Mo(110) (clean surface), C atom (bonded to H, 2 C and Zr; one of 5 alike) of intact adsorbed ZrCp(NMe2)3, 0.89 nm⁻² coverage | PBEsol ΔSCF on r2SCAN+rVV10 geometries (remark: not checked against measurements; the hole is probably overscreened in this small cell; a charge-transfer final state, so the main line may lie higher) | core-level C 1s binding-energy shift (relative to C bonded to H, 2 C and Zr in gaseous ZrCp(NMe2)3, after adding the adsorbate-free surface's work function): -0.01 eV
step from cyclo[CCHCH(O)CHCHCH]* and O* (initial state) to cyclo[CCCH(O)CHCHCH]* and OH* (final state) on the Ru(10-15) facet | optB88-vdW//rev-vdW-DF2 (remark: the same calculation in rev-vdW-DF2 missed its lab check) | E_act vs. separately adsorbed reactants: 1.39 eV
hydrogen-terminated Si0.5Ge0.5(100) (2×1 reconstruction, one hydrogen atom at each end of every dimer), band of the rock of CH3 bonded to N (the 2nd highest in wavenumber of 3 such; 3 modes per cell) at the reacting site after the step Si-H* + Hf(NMe2)4 → Si-Hf(NMe2)3* + HNMe2, supercell cross-section 1.2 nm² | rev-vdW-DF2 (remark: not checked against measurements; one random arrangement of the alloy; the product may have lower forms) | IR intensity per cell with the field normal to the surface: 5.7 km/mol
diamond cubic Si, V_Si–Zn_Si center, charge -1, spin 1/2, about Cs symmetry, nucleus: Si with 3 Si at 2.36 to 2.41 Å and 1 Zn at 2.76 Å, 3.62 Å from the atom with the most spin, mean of 2 alike | HSE06 (remark: rough, as it's sensitive to the k-mesh; the isotropic part lacks core polarization) | ²⁹Si a_iso: -65.9 MHz | ²⁹Si anisotropic hyperfine parameter b (with A∥ = a + 2b): -5.75 MHz
SiOCN glass (H atomic fraction 11%, model stoichiometry Si40O40N18C10H14), reaction Si-N + H2 → Si-H + H-N of one molecule with one Si-N bond, one representative bond, r = 1.73 Å, attacked atom Si (neighbors O ×2, N ×1, C ×1), leaving atom N (neighbors Si ×3, angles to the bond 116°/118°) | PBE0-D3(BJ) on r2SCAN+rVV10 geometries (remark: not checked against measurements; the glass is a bond-switching model) | ΔE(free molecule + empty glass → pre-reaction complex): -0.17 eV
amorphous In-Ga-O with In:Ga = 2:1, O atom (bonded to 2 In and 1 Ga; to 3 In and 1 Ga without the defect; 2.71 Å from the defect) at an O vacancy (charge 0; the missing O was bonded to 1 In and 2 Ga; nearest metals Ga at 2.0 Å, In at 2.1 Å, Ga at 2.3 Å, In at 2.4 Å and In at 3.2 Å) | r2SCAN (remark: such values missed their lab check; a learned potential made the glass; the sign means little, as η is near 1) | ¹⁷O C_Q: -4.96 MHz | asymmetry ηQ of the quadrupole coupling tensor: 0.92
polar Pca2_1 HfO2(001) slab between the (111) faces of two iridium electrodes shorted together, 8 cation planes thick, fcc Ir strained to fit the film, abrupt single-domain model, polarization counted from cubic fluorite, planes counted from the interface that the polarization points away from | r2SCAN+rVV10 (remark: not checked against measurements; the electrode is strained by up to 6.4%) | layer-averaged cation Bader charge (cation layer 1): 2.60 e | layer-averaged cation Bader charge (cation layer 2): 2.66 e | layer-averaged cation Bader charge (cation layer 3): 2.66 e | layer-averaged cation Bader charge (cation layer 4): 2.66 e | layer-averaged cation Bader charge (cation layer 5): 2.66 e | layer-averaged cation Bader charge (cation layer 6): 2.66 e
surface reaction CC(O)CHCO_ads → OCCHCO_ads + C_ads over Co(0001) | optB88-vdW//rev-vdW-DF2 (remark: the same calculation in rev-vdW-DF2 missed its lab check) | forward barrier Ea,fwd, referenced to the adsorbed reactant: 0.62 eV
polar o-phase (Pca21) Hf0.5Zr0.5O2 (101) film with 8 layers of metal ions and vacuum on both sides, polar axis along c, alternating Hf and Zr planes, 1 H2O adsorbed on each surface and 1 H⁺ transferred from the positive to the negative surface per 37 Å² cell | one-shot HSE06 on r2SCAN+rVV10 orbitals and geometries (remark: this method missed its lab check; sensitive to the arrangement of H; the k-mesh can miss a band edge) | bulk-referenced IP on the positive side of the polarization: 7.04 eV | ionisation energy I from bulk Ev at the surface with negative bound charge: 7.33 eV
CrCp2 adsorbed on bare Cu(111), adsorbed as the whole molecule, 1.14 per square nanometre | r2SCAN+rVV10 | surface deformation energy: 0.00 eV | adsorbate deformation energy: 0.04 eV | adsorbate-surface interaction energy E_int at the adsorbed geometry: -0.98 eV | ΔEc,nl on adsorption (nonlocal dispersion term): -0.48 eV
Co2ZrSi2 (space group I4/mmm) | PBEsol + Boltzmann transport (remark: the same calculation in r2SCAN missed its lab check) | ρa(673 K), phonon-limited: 44.6 μΩ-cm | phonon-limited electrical resistivity along c at 673 K: 18.5 μΩ-cm | directionally averaged electron-phonon resistivity at 673 K: 30.4 μΩ-cm
substitutional W at the Ir site 0.6 Å below the Si-terminated IrSi(011) surface, b < a < c setting | BEEF-vdW on rescaled rev-vdW-DF2 geometries (remark: the same calculation in rev-vdW-DF2 missed its lab check on pure metals) | W-for-Ir substitution energy vs. solid tungsten and iridium: 2.18 eV | impurity segregation energy, E(this site) − E(same site type 3.5 Å deep): 0.44 eV